{"compound": "Ti2WN3", "space_group": "Immm", "method": "PBEsol", "DOS within ~0.2 eV of EF [states/eV per atom]": 0.440}
{"compound": "Ti2CoCu", "space_group": "Pm", "system": "on the lattice of Zr2CoCu", "method": "PBE", "DOS within ~0.2 eV of EF [states/eV per atom]": 1.098, "average electron speed at the Fermi level [10⁵ m/s]": 1.811}